DFT results

According to r2SCAN, Y3ZnAl3Sn2 (#189) has a volume of 22.2 Å³/atom.
According to r2SCAN, MnRh4CuIn2 (#123) has a volume of 14.9 Å³/atom.
According to r2SCAN, Nb3Al3C (#227) has a volume of 14.7 Å³/atom.
According to r2SCAN, Ra2SrF6 (#71) has a volume of 19.8 Å³/atom.
At the r2SCAN level, CaAlIrO6 (#163) shows a volume of 12.1 Å³/atom.
At the r2SCAN level, SnGeO3 (#148) shows a volume of 16.7 Å³/atom.
According to r2SCAN, NaGaSi3O8 (#2) has a volume of 12.9 Å³/atom.
According to r2SCAN, BaAcAg4 (P6/mmm) has a volume of 28.6 Å³/atom.